Computed values

Within r²SCAN+rVV10, the reaction O-AlMe2* + H2O2 → O-AlMe(OMe)* + H2O (oxidant's insertion; following O-H* + AlMe3 → O-AlMe2* + CH4; the grafted Al is bonded to one O and one OH of the surface) on (101) surface of α-cristobalite SiO2 with 4.9 Q³ silanols per nm² (calculated in a cell of 1.63 square nanometers) is found to have a post-reaction bond distance R(Al-O) of the newly formed bond of 1.74 angstrom and a post-reaction bond distance R(C-O) of the newly formed bond of 1.42 angstrom.